Al2In2PAs3 [C2/m], +3.6% biaxial strain in the (001) plane, other dimensions held by SOGGA -> density of states within about 0.2 eV of the Fermi energy 0.429 states/eV per atom, E_strain 27.93 meV/atom, mean in-plane stress (negative in compression) 5.839 GPa